Simulation summary

With r2SCAN, we obtain for InIrO4 [I4_1md] a min. magnon speed of 25 km/s.

Calculations on VMnCoIr [Pmmm] with r2SCAN yield a V_zz(Mn) of -1.08 ×10²¹ V/m².

Calculations on Mn2ZrWO8 [Cmmm] with r2SCAN yield a maximum magnon velocity v_max of 10 km/s.

Calculations on amorphous GeSbSe (atomic ratio Ge:Sb:Se = 9:15:76) with a learned potential yield a mean number of nearest neighbours per atom of 2.353.

Calculations on LaFeIrO6 [P312] with r2SCAN yield an AFM ordering temperature (T_N) of 174 K, a mean-field ordering temperature of 392 K, a θ_CW of -432 K, a spin-wave bandwidth of 55 meV, a maximum magnon velocity v_max of 7.6 km/s and a min. magnon speed of 5.5 km/s.

With r2SCAN with HSE06 band edges, we obtain for W on Sb's site in Sr2RhSbO6 [P21/c] (remark: further charges may be stable) a (0/+1) thermodynamic transition level above the valence band edge of 1.93 eV and a (0/+1) thermodynamic transition level below the conduction band edge of 0.10 eV.

With r2SCAN with HSE06 band edges, we obtain for Cr_V in SrV2O6 [C2/m] (remark: The perfect crystal gains by a distortion that a defect or a carrier set off in another calculation, so it is probably unstable at 0 K, and these numbers are for the undistorted form) a (0/+1) thermodynamic transition level above the valence band edge of 2.02 eV and a (0/+1) thermodynamic transition level below the conduction band edge of 1.97 eV.

Calculations on the 197Au Mössbauer spectrum of BaAu2Al [P63/mmc] with r2SCAN yield a ΔE_Q(Au) of 2.84 mm/s, a V_zz(Au) of 26.7 ×10²¹ V/m² and an EFG asymmetry parameter η at the Au site of 0.00.

Calculations on the ZnIn2S4 homobilayer (parent space group 160) with r2SCAN+rVV10 (remark: this method failed a lab check: work of separation) yield a work of separation W_sep of 0.29 J/m2.

With HSE06 + SOC, we obtain for InS [P6_3/mmc] a thermopower S (undoped, c direction, 900 K) of 5 μV K⁻¹.

Calculations on Cd5Te4Se [P3m1] with r2SCAN + SOC (remark: The undoped crystal's own electrons and holes change the coefficient by 10 μV/K or more up to 10¹⁹ per cm³ at 900 K, and the second set's often at heavier doping and lower temperature too. Those values hang on the gap, and on giving electrons and holes the same relaxation time. r2SCAN usually makes a gap too narrow. HSE06 gives these bands a gap of 0.89 eV) yield a thermopower S (undoped, c direction, 300 K) of -1027 μV K⁻¹, a thermopower S (undoped, c direction, 600 K) of -512 μV K⁻¹ and a thermopower S (undoped, c direction, 900 K) of -309 μV K⁻¹.

With r2SCAN, we obtain for CoRh2Pt8 [C2/m] an EFG asymmetry parameter η at the Co site of 0.39 and an EFG asymmetry parameter η at the Rh site of 0.02.